DFT results

crystal & symmetry & system & theory & remark & result & experiment \\
\hline
Ti$_2$CeO$_6$ (11-20) & P-31m & 7.6 Å slab & DFT (r2SCAN) & - & ionization energy 7.09 eV & - \\
Hg$_6$As$_3$PCl$_4$ & P1 & - & rev-vdW-DF2 & - & volume 28.6 Å³/atom & - \\
PdCa$_2$H$_4$ & I4/mmm & neutral copper interstitial, 35-atom host supercell & DFT (r2SCAN) & - & largest shift of a host atom 0.813 Å & - \\
Sn$_2$CdMgK$_4$ (11-20) & P-6m2 & 10.4 Å slab & DFT (r2SCAN) & - & electron affinity 2.51 eV & - \\
KSnH & P21/m & (010) surface, 9.2 Å film & hybrid DFT (HSE06) & - & ionization energy 3.17 eV & - \\
Mg2SiO4 & I-42d & Se substituting for O, 1 in 24 & hybrid DFT (HSE06) & - & calculated widest gap near the Fermi level 4.361 eV; calculated gap between filled and empty levels 4.361 eV & undoped Mg2SiO4 (forsterite, Pnma): optical gap = 7.5 eV (single crystal, onset of absorption, possibly excitonic, band gap may be higher, optical transmission) \\
Ge$_2$SeTe & Pmc2$_1$ & sheet, 1 monolayer & r²SCAN+rVV10 & - & energy of formation 0.03 eV/atom & - \\
PdRuLaSi$_2$ & I-4m2 & - & hybrid DFT (HSE06) & - & calculated band gap 0.00 eV & - \\
GaFeGe (010) & Fddd & 4.3 Å slab & DFT (r2SCAN) & - & density of states within about 0.2 eV of the Fermi level 0.431 states/eV per atom; spin polarisation near the Fermi level -43.01 %; largest spin moment on one atom 2.718 μB & - \\
Hg$_2$Ca & P6/mmm & neutral mercury vacancy, 36-atom host supercell & DFT (PBEsol) & - & density of states within about 0.4 eV of the Fermi level 0.521 states/eV per atom & - \\
PdV (110) & Pnma & 7.9 Å slab & DFT (r2SCAN) & doubtful: the cells may be in different spin or electronic states, so their differences needn't come from the stated change & work function 4.23 eV & - \\
InSb & P3m1 & Te substituting for In, 1 in 18 & optB86b-vdW & doubtful & net spin moment of the cell 0.312 μB; largest spin moment on one atom 0.050 μB & - \\